Computed values

- Sc2Ge2Te5 (space group R3m), Se substituting for Te (site 4 of 5), 1 in 20: r²SCAN density of states within about 0.4 eV of the Fermi level 0.185 states/eV per atom
- Ba2ScPbO6 (space group Fm-3m): HSE density of states within about 0.4 eV of the Fermi level 0.643 states/eV per atom
- intermetallic Pd3Au12In (space group P4/mmm, no. 123): r²SCAN density of states within about 0.4 eV of the Fermi level 0.285 states/eV per atom
- InGa3B2As6 (space group Pm), P substituting for As (site 3 of 6), 1 in 12: WC density of states within about 0.4 eV of the Fermi level 0.038 states/eV per atom
- Mo2Mn2CrFe (space group C2/m): GGA-PBEsol density of states within about 0.4 eV of the Fermi level 1.272 states/eV per atom, energy of mixing from Mo2Cr3Fe and Mo2Mn3Fe in the R-3m structure -9.584 meV/atom
- MgMn2Pd5 (space group I4/mmm): r²SCAN+rVV10 density of states within about 0.4 eV of the Fermi level 0.313 states/eV per atom, largest spin moment on one atom 4.196 μB
- Mo3B2 (molybdenum boride) (space group P4/mbm, no. 127), Y_Mo defect (12-fold site), doped with 4.17% yttrium: r²SCAN+SOC density of states within about 0.4 eV of the Fermi level 0.486 states/eV per atom
- Au2In2SnBi (space group R3m): HSE density of states within about 0.4 eV of the Fermi level 0.331 states/eV per atom
- intermetallic Sr2Ga3 (space group Cmcm, no. 63), neutral H_i defect, 50-atom supercell: HSE density of states within about 0.4 eV of the Fermi level 0.463 states/eV per atom
- intermetallic Au8Zn2Sn (space group C2/m, no. 12): vdW-DF2 density of states within about 0.4 eV of the Fermi level 0.272 states/eV per atom
- NbW2MoS8 (niobium tungsten molybdenum sulfide) (space group P1, no. 1): r²SCAN+rVV10 density of states within about 0.4 eV of the Fermi level 0.269 states/eV per atom
- Ta3Ti2VC6 (tantalum titanium vanadium carbide) (space group P-1, no. 2), W_Ta defect (site 2 of 2), substituted fraction x = 1/6: GGA-PBEsol density of states within about 0.4 eV of the Fermi level 0.361 states/eV per atom
- intermetallic V3Cr5 (space group Cmmm, no. 65), Nb_V defect (site 1 of 2), substituted fraction x = 1/12: GGA-PBEsol density of states within about 0.4 eV of the Fermi level 0.754 states/eV per atom
- Sr2As5P (space group Cm, no. 8): GGA-PBEsol density of states within about 0.4 eV of the Fermi level 0.144 states/eV per atom, energy of mixing from SrP3 and SrAs3 in the C2/m structure 9.635 meV/atom
- intermetallic Ba3Cd4Au4 (space group Immm, no. 71): GGA-PBEsol density of states within about 0.4 eV of the Fermi level 0.506 states/eV per atom
- intermetallic CoPt4 (space group I4/mmm, no. 139), Ni_Co defect, substituted fraction x = 1/5: GGA-PBEsol density of states within about 0.4 eV of the Fermi level 1.288 states/eV per atom, spin polarisation near the Fermi level -15.34 %, net spin moment of the cell 12.95 μB, largest spin moment on one atom 1.979 μB
- intermetallic Y3Cu2Ga9 (space group C2/m, no. 12), Cd_Ga defect (6-fold site), substituted fraction x = 1/18: GGA-PBEsol density of states within about 0.4 eV of the Fermi level 0.324 states/eV per atom
- BiCo2F9 (bismuth cobalt fluoride) (space group P321, no. 150): GGA-PBEsol (remark: not the ground state) density of states within about 0.4 eV of the Fermi level 0.636 states/eV per atom, spin polarisation near the Fermi level -62.11 %, largest spin moment on one atom 2.999 μB
- Hf4ZrSe5Te5 (space group P3m1), neutral Se vacancy (site 3 of 5), 45-atom cell: r²SCAN+rVV10 density of states within about 0.4 eV of the Fermi level 0.302 states/eV per atom
- Zr4N3 (zirconium nitride) (space group P-1, no. 2): r²SCAN density of states within about 0.4 eV of the Fermi level 0.366 states/eV per atom
- intermetallic Nb3Ni2 (space group I4/mmm, no. 139), neutral V_Nb defect (14-fold site), 25-atom supercell: HSE density of states within about 0.4 eV of the Fermi level 0.671 states/eV per atom
- YRu2CP (space group C2/c, no. 15), Ca_Y defect, substituted fraction x = 1/6: HSE density of states within about 0.4 eV of the Fermi level 0.293 states/eV per atom
- intermetallic Ag3Zn3In (space group P6_3/m, no. 176), neutral V_Ag defect, 28-atom supercell: GGA-PBEsol density of states within about 0.4 eV of the Fermi level 0.265 states/eV per atom
- Ti6CN (space group P-31c), neutral C vacancy, 48-atom cell: r²SCAN (remark: doubtful: the average over energy may be far from the value at the Fermi level itself, and can even change the other way) density of states within about 0.4 eV of the Fermi level 0.838 states/eV per atom
- Ta3Pt (space group Pm-3n), Al substituting for Pt, 1 in 8: r²SCAN+SOC density of states within about 0.4 eV of the Fermi level 0.763 states/eV per atom
- Sr2Ag2PBi (space group P3m1, no. 156): GGA-PBEsol density of states within about 0.4 eV of the Fermi level 0.140 states/eV per atom
- Sc6ZrS8 (scandium zirconium sulfide) (space group Fm-3m, no. 225): LDA density of states within about 0.4 eV of the Fermi level 0.497 states/eV per atom
- intermetallic Ti4Cu5Ag7 (space group P-43m, no. 215): r²SCAN density of states within about 0.4 eV of the Fermi level 0.740 states/eV per atom
- LaPt2B2C (space group I4/mmm, no. 139), N_C defect, substituted fraction x = 1/5: HSE density of states within about 0.4 eV of the Fermi level 0.269 states/eV per atom
- La2Fe2GeSi (space group P4mm, no. 99), Sn_Si defect, substituted fraction x = 1/4: HISS+SOC (remark: doubtful: the cells may be in different spin or electronic states, so their differences needn't come from the stated change) density of states within about 0.4 eV of the Fermi level 0.537 states/eV per atom
- Th7Te12 (thorium telluride) (space group P-6, no. 174), neutral Te_i defect, 38-atom supercell: HSEsol density of states within about 0.4 eV of the Fermi level 0.206 states/eV per atom
- Nb2BAs (space group P6_3/mmc, no. 194): r²SCAN+SOC density of states within about 0.4 eV of the Fermi level 0.281 states/eV per atom